Task: estimate the GGA-PBEsol result for the point defect Pb<sub>Ba</sub> (6-fold site) in monoclinic Ba<sub>3</sub>MoO<sub>6</sub> (space group C2/m, no. 12) (1 in every 12 substituted).
Answer: substitution energy 3.42 eV

Q: What does MACE-MPA-0 (machine-learned potential) give for the orthorhombic Ba<sub>2</sub>Se<sub>3</sub>(010) surface (space group Cmc2<sub>1</sub>, no. 36) (film thickness 13.2 Å)?
A: The surface energy γ is 0.35 J/m^2.